First-principles data

1. ZrTiN (zirconium titanium nitride) in C2/m, (001) surface, 4.9 Å thick film: DFT-r2SCAN surface energy σ 1.87 J/m^2
2. Ti₂TaSi₆ (titanium tantalum silicide) in C222, (001) surface, 19.6 Å thick film: DFT-HSE06 (remark: doubtful: it includes the strain energy of another functional's geometry) surface energy σ 2.25 J/m^2
3. Hg₂SiTe₄(101) slab in I-42m, 16.7 Å thick film: DFT-PBEsol surface energy σ 0.18 J/m^2
4. LaFeSn3 in I4mm, (100) surface, 4.7 Å film: DFT-PBEsol surface energy σ 0.92 J/m^2
5. ZrNiCuAl in P-6m2, (11-20) surface, 8.3 Å film: DFT-HSE06 (remark: doubtful: it includes the strain energy of another functional's geometry) surface energy σ 2.02 J/m^2
6. Mg2Si in Fm-3m, (111) surface, 14.6 Å film: r2SCAN+rVV10 surface energy σ 0.78 J/m^2
7. BaIr₂Sn₂ intermetallic in I4/mmm, (100) surface, 6.7 Å thick film: DFT-PBEsol surface energy σ 1.14 J/m^2
8. Mn4RhCo3 in I4/mmm, (100) surface, 4.0 Å film: PBEsol+SOC (remark: doubtful: it includes the strain energy of another functional's geometry) surface energy σ 2.81 J/m^2